Calculated properties

| crystal | symmetry | system | functional | remark | surface energy per unit area [J m-2] |
|---|---|---|---|---|---|
| RhBi4 | P4/nbm | (110) surface, 19.9 Å film | PBEsol | - | 0.62 |
| Ru2Rh2NiAl5(110) | No. 99 | 6.3 Å slab | GAM | doubtful: it includes the strain energy of another functional's geometry | 2.50 |
| PtCu3(0001) | No. 194 | 8.4 Å slab | TM | doubtful: it includes the strain energy of another functional's geometry | 1.95 |
| Mg2Cd3SeTe4(11-20) | No. 160 | 4.5 Å slab | r2SCAN | - | 0.27 |
| Pt5Ag6(100) | No. 12 | 9.1 Å slab | EAM (force field) | - | 1.99 |
| Ba2PtAuAl4(010) | No. 38 | 10.7 Å slab | r2SCAN | - | 1.09 |
| SrNiO3 | P63mc | (10-10) surface, 9.3 Å film | PBEsol | - | 0.63 |
| Sr8N4O | F-43m | (001) surface, 10.8 Å film | MACE-MPA-0+D3(BJ) (machine-learned potential) | - | 0.50 |
| Ba2MgSeO6(110) | No. 225 | 11.2 Å slab | r2SCAN | - | 1.20 |
| BaGeP2 | I-42d | (110) surface, 15.2 Å film | HSE06 | - | 0.46 |
| Pd5Se4(100) | No. 14 | 12.9 Å slab | HSE06 | doubtful: it includes the strain energy of another functional's geometry | 0.85 |
| Hf2NiGe2(010) | No. 12 | 7.8 Å slab | LDA | doubtful: it includes the strain energy of another functional's geometry | 2.52 |
| CoPd2 | I4/mmm | (001) surface, 22.2 Å film | MACE-MPA-0 (machine-learned potential) | - | 1.35 |
| Ba4AsSe2(110) | No. 63 | 8.7 Å slab | MACE-MPA-0 (machine-learned potential) | - | 0.33 |
| SrScAgTe3 | P21/m | (001) surface, 9.5 Å film | r2SCAN | - | 0.28 |
| CdPo(110) | No. 216 | 11.8 Å slab | r2SCAN | - | 0.21 |